## Sc3MgIn intermetallic in I4mm, tetragonal
r2SCAN+rVV10 results
volume: 23.0 Å³ per atom